Calculated properties

[r2SCAN + T-matrix and Boltzmann transport] 3C-silicon carbide (F-43m), point defect Au_{C}, q = +3, defect density 1×10²⁰ cm⁻³, without phonon-carrier scattering (remark: this method missed its lab check on dopants that give free carriers; the defect's scattering is probably a little low): lattice thermal conductivity (T = 300 K, boundary mean free path Λb = 20 nm) = 29.0 W m⁻¹ K⁻¹, lattice thermal conductivity (T = 300 K, boundary mean free path Λb = 100 nm) = 63.1 W m⁻¹ K⁻¹, lattice thermal conductivity (T = 300 K, boundary mean free path Λb = 1000 nm) = 102 W m⁻¹ K⁻¹